Calculated properties

We ran r²SCAN on nitrogen incorporated on the oxygen sublattice adjacent to titanium incorporated on the hafnium sublattice in HfZrO₄ in Pc, monoclinic (polar orthorhombic phase, Hf and Zr in alternate (001) planes, charge -1, on the O site with 2 Hf at 2.12 to 2.24 Å and 2 Zr at 2.15 to 2.26 Å) (remark: such values missed their lab check) and found that its initial-state O 1s binding-energy shift from the perfect crystal (one atom 3.3 Å from the defect's centre, the lower in value of 2 sorts there) is -0.19 eV, its initial-state O 1s binding-energy shift from the perfect crystal (one atom 3.3 Å from the defect's centre, the higher in value of 2 sorts there) is -0.10 eV, its initial-state O 1s binding-energy shift from the perfect crystal (one atom 3.4 Å from the defect's centre) is -0.16 eV, its initial-state O 1s binding-energy shift from the perfect crystal (one atom 3.5 Å from the defect's centre) is -0.16 eV and its initial-state O 1s binding-energy shift from the perfect crystal (one atom 4.9 Å from the defect's centre) is -0.21 eV.

We ran r²SCAN on silicon incorporated on the lanthanum sublattice adjacent to silicon incorporated on the lanthanum sublattice in A-La₂O₃ (charge 0) (remark: such values missed their lab check) and found that its initial-state O 1s binding-energy shift from the perfect crystal (one atom 1.5 Å from the defect's centre) is 0.08 eV, its initial-state O 1s binding-energy shift from the perfect crystal (one atom 2.0 Å from the defect's centre) is 0.14 eV, its initial-state O 1s binding-energy shift from the perfect crystal (mean over 2 atoms 2.3 Å from the defect's centre) is 0.42 eV, its initial-state O 1s binding-energy shift from the perfect crystal (mean over 2 atoms 3.2 Å from the defect's centre) is 0.39 eV, its initial-state O 1s binding-energy shift from the perfect crystal (one atom 3.5 Å from the defect's centre) is -0.32 eV and its initial-state O 1s binding-energy shift from the perfect crystal (one atom 3.8 Å from the defect's centre) is 0.63 eV.

When carbon incorporated on the oxygen sublattice adjacent to titanium incorporated on the hafnium sublattice in monoclinic HfO₂ (charge +2, on the O site with 3 Hf at 2.04 to 2.14 Å) is calculated with r²SCAN (remark: such values missed their lab check), the initial-state O 1s binding-energy shift from the perfect crystal (one atom 3.2 Å from the defect's centre) is 0.33 eV, the initial-state O 1s binding-energy shift from the perfect crystal (one atom 3.3 Å from the defect's centre) is 0.47 eV, the initial-state O 1s binding-energy shift from the perfect crystal (mean over 2 atoms 3.4 Å from the defect's centre, the lower in value of 2 sorts there) is 0.41 eV, the initial-state O 1s binding-energy shift from the perfect crystal (one atom 3.4 Å from the defect's centre, the higher in value of 2 sorts there) is 0.51 eV and the initial-state O 1s binding-energy shift from the perfect crystal (one atom 4.2 Å from the defect's centre) is 0.70 eV.

We ran r²SCAN on sodium incorporated on the zinc sublattice adjacent to lithium in an interstitial position in wurtzite ZnO (charge 0) (remark: such values missed their lab check) and found that its initial-state O 1s binding-energy shift from the perfect crystal (mean over 2 atoms 1.7 Å from the defect's centre) is -0.41 eV, its initial-state O 1s binding-energy shift from the perfect crystal (one atom 2.8 Å from the defect's centre, the lower in value of 2 sorts there) is 0.14 eV, its initial-state O 1s binding-energy shift from the perfect crystal (one atom 2.8 Å from the defect's centre, the higher in value of 2 sorts there) is 0.23 eV, its initial-state O 1s binding-energy shift from the perfect crystal (one atom 2.9 Å from the defect's centre, the lower in value of 2 sorts there) is -0.93 eV, its initial-state O 1s binding-energy shift from the perfect crystal (one atom 2.9 Å from the defect's centre, the higher in value of 2 sorts there) is -0.81 eV and its initial-state O 1s binding-energy shift from the perfect crystal (mean over 2 atoms 3.7 Å from the defect's centre) is 0.12 eV.

We ran r²SCAN on calcium incorporated on the zirconium sublattice adjacent to chlorine incorporated on the oxygen sublattice in monoclinic ZrO₂ in P2₁/c, monoclinic (charge -1, on the O site with 3 Zr at 2.05 to 2.16 Å) (remark: such values missed their lab check) and found that its initial-state O 1s binding-energy shift from the perfect crystal (mean over 2 atoms 2.2 Å from the defect's centre) is -0.54 eV, its initial-state O 1s binding-energy shift from the perfect crystal (one atom 2.3 Å from the defect's centre) is -0.46 eV, its initial-state O 1s binding-energy shift from the perfect crystal (one atom 2.6 Å from the defect's centre) is -0.68 eV, its initial-state O 1s binding-energy shift from the perfect crystal (one atom 3.0 Å from the defect's centre) is -0.25 eV, its initial-state O 1s binding-energy shift from the perfect crystal (mean over 2 atoms 3.4 Å from the defect's centre) is -0.56 eV and its initial-state O 1s binding-energy shift from the perfect crystal (mean over 2 atoms 3.5 Å from the defect's centre) is -0.21 eV.

When N on O's site next to Zr on Sc's site in cubic Sc2O3 in Ia-3 (charge -2, on the Sc site with 6 O at 2.08 to 2.16 Å) is calculated with r²SCAN (remark: such values missed their lab check), the initial-state O 1s binding-energy shift from the perfect crystal (mean over 2 atoms 3.4 Å from the defect's centre) is -0.39 eV, the initial-state O 1s binding-energy shift from the perfect crystal (one atom 3.8 Å from the defect's centre) is -0.37 eV and the initial-state O 1s binding-energy shift from the perfect crystal (one atom 4.1 Å from the defect's centre) is -0.34 eV.

When F on O's site next to In on Ga's site in beta-Ga2O3 in C2/m (charge +1, on the Ga site with 6 O at 1.94 to 2.07 Å and the O site with 3 Ga at 1.84 to 1.94 Å) is calculated with r²SCAN (remark: such values missed their lab check), the initial-state O 1s binding-energy shift from the perfect crystal (one atom 4.4 Å from the defect's centre) is 0.46 eV.

When magnesium incorporated on the aluminum sublattice adjacent to hydrogen in an interstitial position in rhombohedral perovskite LaAlO₃ (charge -2) is calculated with r²SCAN (remark: such values missed their lab check), the initial-state O 1s binding-energy shift from the perfect crystal (mean over 2 atoms 1.8 Å from the defect's centre) is -0.89 eV, the initial-state O 1s binding-energy shift from the perfect crystal (mean over 2 atoms 2.3 Å from the defect's centre) is -0.60 eV, the initial-state O 1s binding-energy shift from the perfect crystal (mean over 2 atoms 2.9 Å from the defect's centre) is -0.75 eV, the initial-state O 1s binding-energy shift from the perfect crystal (mean over 2 atoms 3.2 Å from the defect's centre) is -0.26 eV and the initial-state O 1s binding-energy shift from the perfect crystal (one atom 3.5 Å from the defect's centre) is -0.26 eV.

We ran r²SCAN on aluminum incorporated on the silicon sublattice adjacent to sulfur incorporated on the oxygen sublattice in α-quartz SiO₂ (charge +3) (remark: such values missed their lab check) and found that its initial-state O 1s binding-energy shift from the perfect crystal (one atom 3.4 Å from the defect's centre) is 2.41 eV, its initial-state O 1s binding-energy shift from the perfect crystal (one atom 3.5 Å from the defect's centre, the lower in value of 2 sorts there) is 3.08 eV, its initial-state O 1s binding-energy shift from the perfect crystal (one atom 3.5 Å from the defect's centre, the higher in value of 2 sorts there) is 4.50 eV, its initial-state O 1s binding-energy shift from the perfect crystal (one atom 3.6 Å from the defect's centre, the lower in value of 2 sorts there) is 2.25 eV, its initial-state O 1s binding-energy shift from the perfect crystal (one atom 3.6 Å from the defect's centre, the higher in value of 2 sorts there) is 3.14 eV and its initial-state O 1s binding-energy shift from the perfect crystal (one atom 3.8 Å from the defect's centre) is 4.38 eV.

We ran r²SCAN on lanthanum incorporated on the aluminum sublattice adjacent to an oxygen interstitial in α-Al₂O₃ in R3̄c, rhombohedral (charge 0) (remark: such values missed their lab check) and found that its initial-state O 1s binding-energy shift from the perfect crystal (one atom 1.2 Å from the defect's centre) is 0.93 eV, its initial-state O 1s binding-energy shift from the perfect crystal (one atom 1.7 Å from the defect's centre) is 1.77 eV, its initial-state O 1s binding-energy shift from the perfect crystal (one atom 1.9 Å from the defect's centre) is -0.59 eV, its initial-state O 1s binding-energy shift from the perfect crystal (one atom 2.2 Å from the defect's centre) is -0.43 eV, its initial-state O 1s binding-energy shift from the perfect crystal (one atom 2.5 Å from the defect's centre) is -0.44 eV and its initial-state O 1s binding-energy shift from the perfect crystal (one atom 2.6 Å from the defect's centre) is 0.09 eV.

We ran r²SCAN on molybdenum incorporated on the titanium sublattice in rutile TiO₂ in P4₂/mnm, tetragonal (charge +2) (remark: such values missed their lab check) and found that its initial-state O 1s binding-energy shift from the perfect crystal (mean over 2 atoms 1.8 Å from the defect's centre) is 0.74 eV, its initial-state O 1s binding-energy shift from the perfect crystal (one atom 1.9 Å from the defect's centre) is 0.61 eV, its initial-state O 1s binding-energy shift from the perfect crystal (one atom 2.0 Å from the defect's centre, the lower in value of 2 sorts there) is 0.14 eV, its initial-state O 1s binding-energy shift from the perfect crystal (mean over 2 atoms 2.0 Å from the defect's centre, the higher in value of 2 sorts there) is 0.31 eV, its initial-state O 1s binding-energy shift from the perfect crystal (mean over 2 atoms 3.4 Å from the defect's centre) is -0.08 eV and its initial-state O 1s binding-energy shift from the perfect crystal (mean over 2 atoms 3.5 Å from the defect's centre) is 0.00 eV.

We ran r²SCAN on F on O's site next to a vacancy of Hf in HfSiO4 in I41/amd (charge -3) (remark: such values missed their lab check) and found that its initial-state O 1s binding-energy shift from the perfect crystal (one atom 2.4 Å from the defect's centre) is -1.69 eV, its initial-state O 1s binding-energy shift from the perfect crystal (mean over 2 atoms 2.5 Å from the defect's centre, the lower in value of 2 sorts there) is -2.19 eV, its initial-state O 1s binding-energy shift from the perfect crystal (mean over 2 atoms 2.5 Å from the defect's centre, the higher in value of 2 sorts there) is -1.95 eV, its initial-state Si 2p binding-energy shift from the perfect crystal (one atom 2.6 Å from the defect's centre) is -0.10 eV, its initial-state Si 2p binding-energy shift from the perfect crystal (one atom 2.9 Å from the defect's centre) is -1.45 eV and its initial-state O 1s binding-energy shift from the perfect crystal (one atom 3.2 Å from the defect's centre) is -2.22 eV.